[LDA on r2SCAN+rVV10 geometries] free-standing (101) slab of tetragonal (P42/nmc) HfO₂ with 6 cation layers, indexed on a 3.6 × 3.6 × 5.2 Å cell, with 2 H2O taken up on each face, doped with 1 Ti for Hf per 45 Å² cell, dopants in the outermost cation layer at the face with the lower vacuum level before doping (remark: not checked against measurements; includes the doped film's leaving its phase; sensitive to the arrangement of H): vacuum-level step of the doped film minus that of the undoped film (each as the originally higher-level face minus the other) = 1.51 eV
[r2SCAN on r2SCAN+rVV10 geometries] Pca2_1 Hf₀.₅Zr₀.₅O₂ (100) slab in vacuum (6 cation layers), polar axis c, Hf and Zr in alternate planes, 1×2 cell, bare, doped with 1 Zn for Hf and 1 O vacancy per 51 Å² cell, dopants in the middle layers (remark: not checked against measurements; the doped film is only metastable; includes a rearrangement of a face; its sign can depend on which middle layer the dopants took): vacuum-level step of the doped film minus that of the undoped film (each as the originally higher-level face minus the other) = 0.07 eV
[LDA on r2SCAN+rVV10 geometries] a free-standing (001) film of 6 cation layers cut from monoclinic (P21/c) Hf0.5Zr0.5O2, Hf and Zr in alternate planes, 2×1 cell, bare, doped with 1 Y for Hf and 1 interstitial H per 53 Å² cell, dopants in the middle layers (remark: not checked against measurements; its sign can depend on which middle layer the dopants took): vacuum-level step of the doped film minus that of the undoped film (each as the originally higher-level face minus the other) = -0.26 eV
[r2SCAN+rVV10] Pca2_1 HfO₂ (111) slab in vacuum (6 cation layers), polar axis c, with 1 × (OH⁻ added on the positive face and H⁺ added on the negative face), doped with 2 La for Hf and 1 O vacancy per 45 Å² cell, dopants in the outermost cation layer at the polarization's negative face (remark: not checked against measurements; includes a lasting rearrangement of the host; sensitive to the arrangement of H): doping-induced shift of the vacuum level at the positive polar face relative to that at the negative polar face = 0.67 eV
[PBEsol on r2SCAN+rVV10 geometries] Pca2_1 ZrO₂ (001) slab in vacuum (6 cation layers), polar axis c, 1×2 cell, with 2 × (OH⁻ added on the positive face and H⁺ added on the negative face), doped with 1 Ta for Zr and 1 N for O per 53 Å² cell, dopants in the middle layers (remark: not checked against measurements; sensitive to the arrangement of H; its sign can depend on which middle layer the dopants took): doping-induced shift of the vacuum level at the positive polar face relative to that at the negative polar face = -0.07 eV
[LDA on r2SCAN+rVV10 geometries] slab model of the monoclinic Hf₀.₅Zr₀.₅O₂ (001) surface (P21/c, free-standing, 6 cation layers), Hf and Zr in alternate planes, 2×1 cell, bare, doped with 1 La for Hf and 1 interstitial H per 53 Å² cell, dopants in the middle layers (remark: not checked against measurements; its sign can depend on which middle layer the dopants took): vacuum-level step of the doped film minus that of the undoped film (each as the originally higher-level face minus the other) = -0.22 eV
[PBEsol on r2SCAN+rVV10 geometries] Pca2_1 HfO₂ (001) slab in vacuum (6 cation layers), polar axis c, 1×2 cell, with 2 × (OH⁻ added on the positive face and H⁺ added on the negative face), doped with 2 Sm for Hf and 1 O vacancy per 52 Å² cell, dopants in the outermost cation layer at the polarization's negative face (remark: not checked against measurements; sensitive to the arrangement of H): doping-induced shift of the vacuum level at the positive polar face relative to that at the negative polar face = -0.76 eV
[r2SCAN on r2SCAN+rVV10 geometries] a free-standing (-111) film of 6 cation layers cut from monoclinic (P21/c) HfO2, with 2 H2O taken up on each face, doped with 2 Gd for Hf and 1 O vacancy per 44 Å² cell, dopants in the outermost cation layer (remark: not checked against measurements; sensitive to the arrangement of H): change in the vacuum level difference across the slab relative to the undoped slab (surface closer to the dopants minus surface farther away) = -1.49 eV
[LDA on r2SCAN+rVV10 geometries] Pca2_1 ZrO₂ (001) slab in vacuum (6 cation layers), polar axis c, 1×2 cell, with 2 × (OH⁻ added on the positive face and H⁺ added on the negative face), doped with 1 Zn for Zr and 1 O vacancy per 53 Å² cell, dopants in the outermost cation layer at the polarization's negative face (remark: not checked against measurements; sensitive to the arrangement of H): doping-induced shift of the vacuum level at the positive polar face relative to that at the negative polar face = -0.89 eV
[r2SCAN on r2SCAN+rVV10 geometries] Pca2_1 ZrO₂ (001) slab in vacuum (6 cation layers), polar axis c, 1×2 cell, with 2 × (OH⁻ added on the positive face and H⁺ added on the negative face), doped with 1 Mg for Zr and 1 O vacancy per 53 Å² cell, dopants in the middle layers (remark: not checked against measurements; the doped film is only metastable; includes a rearrangement of a face; sensitive to the arrangement of H; its sign can depend on which middle layer the dopants took): doping-induced shift of the vacuum level at the positive polar face relative to that at the negative polar face = -1.38 eV
[r2SCAN on r2SCAN+rVV10 geometries] Pca2_1 ZrO₂ (001) slab in vacuum (6 cation layers), polar axis c, 1×2 cell, with 2 × (OH⁻ added on the positive face and H⁺ added on the negative face), doped with 1 Y for Zr and 1 interstitial H per 53 Å² cell, dopants in the outermost cation layer at the polarization's negative face (remark: not checked against measurements; sensitive to the arrangement of H): doping-induced shift of the vacuum level at the positive polar face relative to that at the negative polar face = 0.01 eV
[r2SCAN on r2SCAN+rVV10 geometries] Pca2_1 HfO₂ (111) slab in vacuum (6 cation layers), polar axis c, with 1 × (OH⁻ added on the positive face and H⁺ added on the negative face), doped with 2 N for O and 1 O vacancy per 45 Å² cell, dopants in the outermost cation layer at the polarization's negative face (remark: not checked against measurements; includes a lasting rearrangement of the host; sensitive to the arrangement of H): doping-induced shift of the vacuum level at the positive polar face relative to that at the negative polar face = -0.33 eV